Simulation summary

Task: estimate the WC result for I on the S site (6-fold site) in a sheet of Sb2S3 (16.7% I-doped, at an in-plane biaxial strain of -0.5%).
Answer: theoretical largest gap near E_F 0.380 eV and theoretical ε(lowest unoccupied) − ε(highest occupied) 0.000 eV